Simulation summary

ZrSiO4 (I41/amd, #141), H–vacancy defect pair (H_i–V_O), charge 0, spin 1/2, about Cs symmetry, nucleus: Zr with 7 O at 2.14 to 2.29 Å, with the most spin by PBEsol on HSE06 geometries (remark: not checked against measurements; this charge is never the stable one) => CQ(⁹¹Zr) 13.4 MHz
ordered Hf0.5Zr0.5O2 (Pc, #7), Ta–F defect pair (Ta_Hf–F_O), polar orthorhombic phase, Hf and Zr in alternate (001) planes, charge -1, spin 1/2, on the O site with 2 Hf and 2 Zr at a mean 2.19 Å, about C1 symmetry, nucleus: Zr with 7 O at 2.04 to 2.31 Å, 3.17 Å from the atom with the most spin by r2SCAN on HSE06 geometries (remark: not checked against measurements; this charge is never the stable one) => CQ(⁹¹Zr) -25.2 MHz